Calculated properties

Formula & Space group & Case & Functional & Result & experiment \\
\hline
Cu$_4$ZrTe$_4$ & I-42m & - & HSE06 & computed E$_{gap}$ 1.93 eV & - \\
Sr$_2$Ag$_2$In & C2/c & - & r²SCAN & total magnetic moment per atom 0.00 μB per atom & - \\
PdInSb (112) & P4$_2$/mmc & - & r²SCAN & surface energy 0.64 J/m² & - \\
NbPdB & Pnma & (102) surface & r²SCAN & surface energy 2.53 J/m² & - \\
α-ThSi$_2$ (001) & - & - & r²SCAN & surface energy 0.95 J/m² & - \\
Cr3TiTe8 & R-3m & - & r²SCAN+rVV10 & max. atomic moment 2.94 μB; magnetisation μ$_{0M}$ 0.27 T; abs((N_↑ − N_↓)/(N_↑ + N_↓)) at E$_F$ 32 %; energetic preference for ferromagnetism over the lowest-lying alternative ordering 5 meV per magnetic atom & - \\
pyrochlore Tl$_2$Mn$_2$O$_7$ & - & - & HSE06 & computed E$_{gap}$ 1.14 eV & optical gap 1.6 eV (pyrochlore, 295 K, approximate, from onset of optical conductivity, reflectivity Kramers-Kronig analysis) \\
CuGaOS (100) & P2$_1$/c & - & r²SCAN & E$_{vac}$ − E$_{VBM}$ 4.50 eV & - \\
La8Sc7VO24 & P-1 & (021) surface & r²SCAN & surface energy 1.24 J/m² & - \\
BaHoAgS$_3$ & C2/m & - & HSE06+D3 & volume per atom 23.3 A^3/atom & - \\
LaPa$_{15}$N$_{16}$ & Im-3m & - & r²SCAN & heat of formation -1.77 eV/atom & - \\
MgZnS2 & P-4m2 & interstitial Au & r²SCAN, against HSE06's band edges & donor energy level below the bottom of the conduction band 1.05 eV; acceptor ionisation energy (E$_A$ − E$_V$) 2.87 eV; depth of the deepest CTL from the closest band edge 1.05 eV & - \\
Pb$_4$Ti$_3$TeO$_{13}$ & R3m & - & r²SCAN & computed E$_{gap}$ 1.83 eV & - \\
Co$_5$Ni$_2$ & C2/m & - & r²SCAN & total magnetic moment per atom 1.51 μB per atom & - \\
MgMn2Mo3O12 & P2/c & - & r²SCAN+U & B$_0$ 133 GPa & - \\
LaCoN$_3$ & C2/m & - & r²SCAN+rVV10, without spin-orbit coupling, over all directions & m$_e$* 1.88 m_e & - \\